{"compound": "BaZrO3 (barium zirconate)", "space_group": "R-3c, #167", "system": "Ta_Zr center, 1 in 6", "method": "DSH", "remark": "doubtful", "net spin moment of the cell [μB]": 0.500, "largest spin moment on one atom [μB]": 0.094}
{"compound": "Li4 N6 Si2 Sr3", "space_group": "C2/m, #12", "system": "V_Si⁰ center, 45-atom cell", "method": "HLE16", "net spin moment of the cell [μB]": 4, "largest spin moment on one atom [μB]": 0.839}
{"compound": "TiRu2IrCo4", "space_group": "C2/m", "system": "neutral Ti vacancy, 32-atom cell", "method": "DFT-HSE06", "remark": "doubtful: the cells may be in different spin or electronic states, so their differences needn't come from the stated change", "net spin moment of the cell [μB]": 34.86}
{"compound": "Ba7 Ca1 Sr4", "space_group": "P-3m1, #164", "system": "Y_Sr center (site 1 of 2), 1 in 16", "method": "optB88-vdW", "remark": "doubtful", "net spin moment of the cell [μB]": 0.000, "largest spin moment on one atom [μB]": 0.000}